We ran DFT-PBEsol on YBiO2Se in No. 107 and found that its mean electronic relative permittivity is 8.971, its long-wavelength refractive index (mean over directions) is 2.995 and its birefringence (extraordinary less ordinary index) is -0.243.

We ran DFT-PBEsol on Ba2SrTl2AsP3 in No. 8 and found that its density of states within about 0.2 eV of the Fermi level is 0.146 states/eV per atom.